First-principles data

PBEsol run on La3RuTe (C2/m), (010) surface, 8.6 Å film finished: vacuum work function = 3.0 eV
r²SCAN+SOC run on Ti2MoAu (110) surface (Fm-3m, no. 225), 4.5 Å film finished: vacuum work function = 4.4 eV
PBEsol run on TlFeBr3 (Pnma), (001) surface, 7.5 Å film finished: vacuum work function = 4.6 eV
HSE06 run on RuPd2NiGe2 (100) surface (P4_2/nmc, no. 137), 5.5 Å film finished: vacuum work function = 4.6 eV
LDA run on Ta4W3Mo4 (C2/m), (100) surface, 14.3 Å film finished: vacuum work function = 3.7 eV
BEEF-vdW run on Rh2ZnGe (110) surface (P4/mmm, no. 123), 8.5 Å film finished: vacuum work function = 4.9 eV
PBEsol run on Mn3N2, film with its surfaces parallel to the (101) planes, about 11 Å thick (remark: not the ground state; doubtful) finished: vacuum work function = 4.3 eV
PBEsol run on RuPt2Al4 (10-11) surface (R-3m, no. 166), 10.8 Å film finished: vacuum work function = 4.4 eV
HSE06 run on Nb2RuAl3, film with its surfaces parallel to the (10-10) planes, about 13 Å thick (on the ordered crystal's own axes), with Ti for the outermost Al finished: vacuum work function = 4.0 eV
optB88-vdW run on Zr4RuRh (101) surface (P4/mmm, no. 123), 9.4 Å film finished: vacuum work function = 3.3 eV
HSEsol run on YCoSb2 (100) surface (P4/nmm, no. 129), 8.5 Å film (remark: doubtful) finished: vacuum work function = 3.9 eV
HISS run on MgCoZn12 (110) surface (C2/m, no. 12), 11.7 Å film finished: vacuum work function = 4.4 eV
BEEF-vdW run on Sc3ZnGa3Ge2 (10-10) surface (P-62m, no. 189), 17.6 Å film finished: vacuum work function = 3.6 eV
HSE06 run on ScHfCu (110) surface (I4mm, no. 107), 11.1 Å film finished: vacuum work function = 3.3 eV
PBEsol run on B5P2AsSb2 (R3m), (11-20) surface, 5.2 Å film finished: vacuum work function = 5.3 eV
TM run on MgIn3Sn2, (010) film, about 14 Å thick (on the ordered crystal's own axes), with Ge for the outermost Sn finished: vacuum work function = 4.1 eV